Compound & Space group & System & Theory & Remark & Result \\
\hline
Ni$_{6}$VTiSc$_{4}$ & C2/m & - & PBEsol & - & volume 14.5 Å³/atom \\
K$_{4}$Na$_{2}$PBi & P$\bar{6}$m2 & - & PET-OMat-S (machine-learned potential) & without LO-TO splitting & highest zone-center phonon 164 cm-1 \\
Mg$_{3}$BeTe$_{4}$ & Cm & - & PET-OMAD-S (machine-learned potential) & - & volume 30.2 Å³/atom \\
ordered W$_{0.5}$Mo$_{0.5}$Ge$_{2}$ & C2/m & - & WC & - & density of states within about 0.2 eV of the Fermi level 0.256 states/eV per atom \\
VWGe$_{2}$Si$_{2}$ & Cm & - & PBEsol+DMFT & - & largest lasting moment of a d shell in the paramagnet 0.205 μB; largest instantaneous moment of a d shell 1.838 μB; mass enhancement of the quasiparticles 1.152 \\
AlV & Cmmm & - & HSE06 & - & volume 13.9 Å³/atom \\
V$_{3}$NbIr$_{4}$ & I4/mmm & - & r²SCAN & - & density 14.79 g/cm³; mean distance to the nearest neighbour 2.697 Å; lattice constant a 5.544 Å; lattice constant c 7.412 Å; mean distance from the Ir site to its 12 nearest neighbours 2.722 Å \\
CuCsC$_{2}$ & P4$_{2}$/mmc & +0.75% axial strain in the [110] direction & PBEsol & - & static dielectric constant 7.3 \\